Calculated properties

At the HISS level, one H sitting in an O vacancy of amorphous In-Ta oxide having In:Ta = 5:1 (remark: a learned potential made the glass; not checked against measurements; in r2SCAN it would probably ionise first at some sites) shows a lowest single-hop barrier, standard deviation over sites (q = +1, H moves among the metals) of 0.61 eV and a standard deviation over sites of the lowest single-hop barrier, charge +1, from H on metal to a hydroxyl of 0.33 eV.
At the DFT-HSE06 level, F at an interstitial site in amorphous In-Zn oxide (In:Zn = 5:1 at. ratio) (remark: a learned potential made the glass; not checked against measurements; a lower hop is often missed; one hop doesn't show how mobile it is) shows a σ over sites of the minimum single-hop migration barrier, F at q = -1 of 0.47 eV.
At the DFT-HSE06 level, interstitial Cl in amorphous InGaZnO4 of low density (5.24 g/cm³) (remark: a learned potential made the glass; not checked against measurements; a lower hop is often missed; one hop doesn't show how mobile it is) shows a σ over sites of the minimum single-hop migration barrier, Cl at q = -1 of 0.35 eV.
According to HSE06 (relaxed in HSE06), F at an interstitial site in amorphous Ga-Zn oxide (Ga:Zn = 1:1 at. ratio) (remark: a learned potential made the glass; not checked against measurements; a lower hop is often missed; one hop doesn't show how mobile it is) has a σ over sites of the minimum single-hop migration barrier, F at q = -1 of 0.47 eV.
At the DFT-r2SCAN level, oxygen vacancy in amorphous In–Ge–O (In:Ge = 5:1) (remark: a learned potential made the glass; not checked against measurements) shows a standard deviation among sites of the lowest single-hop migration barrier of the vacancy, charge state +2 of 0.30 eV.
At the HSE06 (relaxed in HSE06) level, an O vacancy holding one H in amorphous SnO2 (remark: a learned potential made the glass; not checked against measurements; in r2SCAN it would probably ionise first at some sites) shows a standard deviation over sites of the lowest single-hop barrier, charge +1, from H on metal to a hydroxyl of 0.49 eV and a lowest single-hop barrier, standard deviation over sites (q = +1, H moves among the metals) of 0.80 eV.